First-principles data

With DFT (r2SCAN), we obtain for the (102) surface of Ca2HgGa in Pmc21 (remark: on the CaGa side of (102), N next to Ca, H to Ca and Ga) a dissociative adsorption barrier of gas-phase NH$_3$ (r2SCAN) of 0.16 eV, an activation barrier E$_a$ for NH$_3$(ads) dissociation calculated with the r2SCAN functional of 1.00 eV, an E$_{TS}$(NH$_3$ dissociation, r²SCAN) of 0.16 eV and a final-state energy for NH$_3$ dissociation onto adjacent sites (r2SCAN) of -1.05 eV.